formula & symmetry & theory & remark & result \\
\hline
HfWCSi & R3m, No. 160 & MACE-MPA-0 (machine-learned potential) & - & second-order elastic constant C$_{44}$ 48.45 GPa; Voigt-Reuss-Hill Poisson ratio ν$_{VRH}$ 0.306; polycrystalline longitudinal sound velocity 4.322 km s⁻¹; transverse sound velocity v$_t$ of the polycrystalline aggregate 2.283 km s⁻¹; θ$_D$ from elastic constants 314.9 K \\
MgNbRh2 & Fm-3m & r²SCAN & doubtful & second-order elastic constant C$_{44}$ 78.56 GPa \\
NaICl2 & P63/mmc & MACE-MPA-0 (machine-learned potential) & - & second-order elastic constant C$_{44}$ 1.04 GPa; Voigt-Reuss-Hill Poisson ratio ν$_{VRH}$ 0.355; polycrystalline longitudinal sound velocity 2.557 km s⁻¹; transverse sound velocity v$_t$ of the polycrystalline aggregate 1.212 km s⁻¹; θ$_D$ from elastic constants 124.4 K \\
ZrNb$_3$Os & R3m, No. 160 & PET-OMat-S (machine-learned potential) & - & second-order elastic constant C$_{44}$ 72.10 GPa; Voigt-Reuss-Hill Poisson ratio ν$_{VRH}$ 0.349; polycrystalline longitudinal sound velocity 5.078 km s⁻¹; transverse sound velocity v$_t$ of the polycrystalline aggregate 2.445 km s⁻¹; θ$_D$ from elastic constants 312.7 K \\
SnPtS4 & P-4m2 & PET-OMat-S (machine-learned potential) & - & second-order elastic constant C$_{44}$ 33.93 GPa; Voigt-Reuss-Hill Poisson ratio ν$_{VRH}$ 0.240; polycrystalline longitudinal sound velocity 3.895 km s⁻¹; transverse sound velocity v$_t$ of the polycrystalline aggregate 2.279 km s⁻¹; θ$_D$ from elastic constants 265.3 K \\
V$_5$MoSi$_2$ & P$\bar{4}$m2, No. 115 & PET-OMat-S (machine-learned potential) & - & second-order elastic constant C$_{44}$ 97.35 GPa; Voigt-Reuss-Hill Poisson ratio ν$_{VRH}$ 0.284; polycrystalline longitudinal sound velocity 6.941 km s⁻¹; transverse sound velocity v$_t$ of the polycrystalline aggregate 3.812 km s⁻¹; θ$_D$ from elastic constants 534.0 K \\
CoNi$_2$Ge & P4/mmm, No. 123 & r²SCAN+rVV10 & doubtful & second-order elastic constant C$_{44}$ 108.0 GPa; μ$_{orb}$ of the most magnetic element 0.065 μ_B; Voigt-Reuss-Hill Poisson ratio ν$_{VRH}$ 0.314; polycrystalline longitudinal sound velocity 5.835 km s⁻¹; transverse sound velocity v$_t$ of the polycrystalline aggregate 3.038 km s⁻¹; θ$_D$ from elastic constants 451.8 K \\
MgScAlHfO$_6$ & R3, No. 146 & MACE-MPA-0 (machine-learned potential) & - & second-order elastic constant C$_{44}$ 78.92 GPa; Voigt-Reuss-Hill Poisson ratio ν$_{VRH}$ 0.281; polycrystalline longitudinal sound velocity 7.095 km s⁻¹; transverse sound velocity v$_t$ of the polycrystalline aggregate 3.917 km s⁻¹; θ$_D$ from elastic constants 583.8 K \\
KInSe$_2$ & R$\bar{3}$m, No. 166 & SevenNet-l3i5 (machine-learned potential) & - & second-order elastic constant C$_{44}$ 14.70 GPa; Voigt-Reuss-Hill Poisson ratio ν$_{VRH}$ 0.302; polycrystalline longitudinal sound velocity 3.419 km s⁻¹; transverse sound velocity v$_t$ of the polycrystalline aggregate 1.820 km s⁻¹; θ$_D$ from elastic constants 199.0 K \\
ordered Mg$_{0.25}$Zn$_{0.75}$Se & P$\bar{4}$3m, No. 215 & r²SCAN & - & second-order elastic constant C$_{44}$ 36.02 GPa; Voigt-Reuss-Hill Poisson ratio ν$_{VRH}$ 0.313; polycrystalline longitudinal sound velocity 4.496 km s⁻¹; transverse sound velocity v$_t$ of the polycrystalline aggregate 2.345 km s⁻¹; θ$_D$ from elastic constants 272.8 K \\
HfMo$_3$Ti$_2$N$_6$ & P3m1, No. 156 & MACE-MPA-0 (machine-learned potential) & - & second-order elastic constant C$_{44}$ 129.9 GPa; Voigt-Reuss-Hill Poisson ratio ν$_{VRH}$ 0.302; polycrystalline longitudinal sound velocity 7.756 km s⁻¹; transverse sound velocity v$_t$ of the polycrystalline aggregate 4.132 km s⁻¹; θ$_D$ from elastic constants 631.3 K \\
Cs4KCuO2Te & P4/mmm & SevenNet-l3i5 (machine-learned potential) & - & second-order elastic constant C$_{44}$ 5.02 GPa; Voigt-Reuss-Hill Poisson ratio ν$_{VRH}$ 0.316; polycrystalline longitudinal sound velocity 2.582 km s⁻¹; transverse sound velocity v$_t$ of the polycrystalline aggregate 1.339 km s⁻¹; θ$_D$ from elastic constants 133.9 K \\